Calculated properties

Compound, Space group, Theory, Result
CuHf₂S₄, Fd3̄m, r2SCAN+rVV10, magnetic moment 0.00 Bohr magnetons per atom
GeAs₄Se₈, F4̄3m, DD-r2SCANH with spin-orbit coupling, DD-r2SCANH minimum direct gap minus fundamental gap 0.56 eV